Calculated properties

Compound & Symmetry & Case & Method & Result \\
\hline
(100) WTa$_{2}$ surface & No. 69 & 4.8 Å thick layer & DFT (PBEsol) & density of states N(E) averaged over approximately E$_{F}$ ± 0.2 eV 0.844 states/eV per atom \\
CoVSi & No. 62 & - & DFT (PBE) & formation enthalpy -0.60 eV/atom \\